DFT results

At the DFT-HSE06 level, LuInC3N6 in R3 shows a bulk modulus of 61 GPa.
At the vdW-DF-cx level, Ti₂TaAu in Ama2 (keeping the Ti₂VAu lattice) (remark: doubtful: the average over energy may be far from the value at the Fermi level itself, and can even change the other way) shows a density of states within about 0.2 eV of the Fermi level of 0.648 states/eV per atom.
At the r2SCAN+D3(BJ) level, Ca₄AsSe₂Cl in I4/mmm shows a static permittivity of 11.
At the optB86b-vdW level, L11 CuNi shows a density of states within about 0.2 eV of the Fermi level of 0.902 states/eV per atom, a mean Fermi velocity of 3.331 10⁵ m/s and a largest spin moment on one atom of 0.000 μB.
According to DFT-r2SCAN, Fr₂Cs₃NaH₆ in Cm has a mean distance from the Na site to its 6 nearest neighbours of 2.798 Å.
According to DFT-PBEsol, Ti₆WO₁₂ in R-3 (remark: without LO-TO splitting) has a top optical phonon of 616 cm-1.
At the DFT (LDA) level, ordered Sn₀.₁₂₅Si₀.₃₇₅Ge₀.₅ in P3m1 (pressurized to 1.5 GPa) shows a density of states within about 0.2 eV of the Fermi level of 0.108 states/eV per atom.
At the DFT-r2SCAN level, TiMo₂Si₂C₅ in R3m (ε_biax = +1% in the (0001) plane) shows a density of states within about 0.2 eV of the Fermi level of 0.399 states/eV per atom, an energy relative to the unstrained cell of 2.742 meV/atom and a mean in-plane stress, positive in tension of 3.744 GPa.